Computed values

O vacancy in the near-interface region of crystalline monoclinic HfO2(001) on amorphous SiO2, 0.5 Å from interface 2 in m-HfO2
functional: hybrid DFT (HSE06)
remark: one site in one model; this method missed its lab check
Fermi level above the monoclinic HfO2 VBM at which charge states 0 and -1 have equal formation energy: 5.19 eV

B20 CoSi, rhodium replacing cobalt
functional: RPBE
remark: not checked against measurements
V_rel: 5.3 Å^3
biaxial strain coefficient of the formation energy, (001) plane, tensile strain positive: -82 meV/%
formation energy change per unit tensile strain under [100] uniaxial stress: -29 meV/%

silicon (100)-(2×1) with a single fluorine on each dimer atom, etch step F(g) → F (on its neighbour Si), with the surface's Si-Si parted (the first reaction of F• near the Si-Si back bond of (*Si)2(*SiF)SiF), simulation cell with a 1.18 nm² cross-section parallel to the surface
functional: RPBE//r²SCAN+rVV10
remark: not checked against measurements
E(product) − E(separated reactants): -3.03 eV

gas-phase electron-impact dissociative ionization e + W(CO)3(N2) → W(CO)2(N2)⁺ + CO + 2e
functional: ωB97M-V//ωB97X-D3(BJ)
remark: not checked against measurements; far from the other functionals
thermodynamic threshold energy at 0 K: 9.56 eV